* FeCo5Zn2 (I4/mmm): HSE06 magnetic moment per atom 1.45 μB/atom
* TaCo2Ni, (100) thin film, t ≈ 9 Å, outermost Co atoms replaced with Ir: HISS magnetic moment per atom 0.49 μB/atom
* Ti3Co2Cu (No. 123): optB86b-vdW magnetic moment per atom 0.00 μB/atom
* NiAgCu2 (No. 160): HISS (remark: doubtful) magnetic moment per atom 0.24 μB/atom
* BaMo2F8 (No. 71): PBEsol (remark: not the ground state) magnetic moment per atom 0.55 μB/atom
* Co4Cu, (110) thin film, film thickness ~12 Å, {210}-oriented with respect to the parent cubic axes, Ru in place of the outermost Co: HSE06 magnetic moment per atom 1.59 μB/atom
* Rb2MnI6 (No. 225), (111) surface, 19.2 Å thick film: mTASK magnetic moment per atom 0.33 μB/atom
* SrMnTeO6 (No. 149), (11-20) surface, 5.1 Å thick film: HSE06 magnetic moment per atom 0.33 μB/atom
* KTlInTiCl6 (No. 146): HISS magnetic moment per atom 0.10 μB/atom
* W2Mo2Co (No. 8), (010) surface, 9.4 Å thick film: BEEF-vdW magnetic moment per atom 0.26 μB/atom
* FeZn2 (I4/mmm), (110) surface, 5.5 Å film: r2SCAN magnetic moment per atom 0.89 μB/atom
* GdPtP (No. 187), (11-20) surface, 6.2 Å thick film: PBEsol magnetic moment per atom 2.33 μB/atom
* Co4Pt5Ni4 (I4/m): PBEsol magnetic moment per atom 0.90 μB/atom
* Y2FeC2 (No. 12), (001) surface, 11.3 Å thick film: HSE12s magnetic moment per atom 0.35 μB/atom
* K3CrH6 (No. 225), (110) surface, 5.9 Å thick film: r2SCAN+rVV10 magnetic moment per atom 0.30 μB/atom
* Mn3Fe3Co (No. 160), (11-20) surface, 6.1 Å thick film: PBEsol (remark: not the ground state; doubtful) magnetic moment per atom 1.18 μB/atom